La2SbN [Cmcm] by DFT-r2SCAN → K0 65 GPa
tetragonal SnMg3Li2P4 [I-42m] by DFT-r2SCAN → K0 56 GPa
orthorhombic SnPbBaTeSe2 [Pmn2_1] by r2SCAN+rVV10 → K0 38 GPa
monoclinic Au2Ni9O13 [Cm] by DFT-r2SCAN → K0 114 GPa
monoclinic HgAg2GeTeSe3 [Cm] by r2SCAN+rVV10 → K0 38 GPa
tetragonal Co2BaB2 [I4/mmm] by DFT-r2SCAN → K0 106 GPa
PrAlO3 [Pm-3m] by DFT-r2SCAN → K0 217 GPa
orthorhombic CuO4 [Pnnm] by r2SCAN+U+rVV10 → K0 100 GPa
monoclinic ZnPtIr2Ti2 [C2/m] by DFT-PBEsol → K0 237 GPa
trigonal Sc9K2CsTe12 [P-3m1] by r2SCAN+rVV10 → K0 45 GPa
Li10Mg3Zn7N10 [C222] by DFT-r2SCAN → K0 121 GPa
monoclinic InTlAgCa [P2_1/m] by DFT-r2SCAN → K0 47 GPa
cubic TmBa26O26N [Fm-3m] by DFT-PBEsol → K0 78 GPa
tetragonal CsB3H [I4/mmm] by DFT-PBEsol → K0 32 GPa
Pd6Zn2B [I4/m] by DFT-r2SCAN → K0 168 GPa
orthorhombic AlMnZr [Imma] by DFT-r2SCAN → K0 90 GPa